Simulation summary

The recoil ejection of Cl from the surface of Si0.5Ge0.5(100)-(2×1) with one H per dimer atom and 4.9 Cl per nm² substituted for H (T = 0 K, cell area A = 1.22 nm², E_recoil = 3.997 eV, outward and ⊥ surface, outermost Cl bound to 1 surface Ge, single trajectory) was studied in r²SCAN molecular dynamics, where its magnetic moment within the Cl's atomic spheres (at 13.2 fs) equals 0.00 μB, its magnetic moment within the Cl's atomic spheres (at 26.4 fs) equals 0.00 μB, its magnetic moment within the Cl's atomic spheres (at 41.8 fs) equals 0.00 μB, its magnetic moment within the Cl's atomic spheres (at 63.8 fs) equals 0.41 μB and its magnetic moment within the Cl's atomic spheres (at 90.2 fs) equals 0.48 μB.
The recoil ejection of Cl from the surface of aminated monoclinic HfO2(001), with 3.8 bridging NH2 and 3.8 bridging OH per nm², then modified (added HCl: 1.9 per nm²) (Cl sitting 0.96 Å below the top atom, 2-fold coordinated to substrate Hf, one run after a 6.975 eV kick straight out along the normal, lateral cell area 1.06 nm², 0 K) was studied in r²SCAN molecular dynamics, where its magnetic moment within the Cl's atomic spheres (at 65.68 fs) equals 0.00 μB, its magnetic moment within the Cl's atomic spheres (at 77.68 fs) equals 0.00 μB, its magnetic moment within the Cl's atomic spheres (at 89.68 fs) equals 0.00 μB and its magnetic moment within the Cl's atomic spheres (at 101.68 fs) equals 0.00 μB.